TiNi2Al5 (space group P4/mmm, tetragonal) was studied in DFT-r2SCAN, where its shear modulus equals 80 GPa and its Young's modulus equals 200 GPa. Within DFT-r2SCAN, LuMn3CoB (space group P6/mmm, hexagonal) is found to have a density of 8.24 g/cm³, a cohesive energy of 4.34 eV/atom and a states at Fermi level of 0.54 per eV per atom. K2Li4UO6 (space group P-3m1) was studied in DFT-HSE06, where its calculated least direct gap equals 4.20 eV. Within r²SCAN+rVV10, Cr2SeSI2 (space group Imm2, orthorhombic) is found to have a volume of 26.2 Å³/atom. Within DFT-r2SCAN, sodium gallate (space group I-42d, tetragonal) is found to have an energy of formation of -2.05 eV/atom. Fe3Ir3Ga2 (space group P-4m2, tetragonal) was studied in DFT-r2SCAN, where its energy of formation equals -0.33 eV/atom. Within DFT-r2SCAN, Th2O2NH (space group P-4m2, tetragonal) is found to have a bulk modulus of 170 GPa. Within r²SCAN+rVV10, rubidium dibromoiodide (space group Pa-3, cubic) is found to have a volume of 38.2 Å³/atom. Within r²SCAN+rVV10, Y3RhTe4 (space group Cc, monoclinic) is found to have a bulk modulus of 70 GPa. colquiriite-type LiSAF was studied in DFT-HSE06, where its calculated least direct gap equals 9.88 eV. As measured, it has an optical gap of 10.4 eV (optical absorption edge). MgFeF6 (space group P42nm, tetragonal) (bands: r2scan, kelvin: 600) was studied in r²SCAN+DMFT on the frontier bands at 600 K, paramagnetic, where its paramagnet's gap by DMFT on the frontier bands equals 5.6 eV and its paramagnet's lasting local moment along one axis by DMFT on the frontier bands equals 4 μB. Within DFT-PBE, Cs2Ag2TiSe4 (space group P42/mcm, tetragonal) is found to have an energy of formation of -0.97 eV/atom.